tetragonal Mn₂GeSe₄ (101) (I-42m), film 15.2 angstroms in thickness
functional: MGGAC
remark: not the ground state
ionization potential: 6.18 eV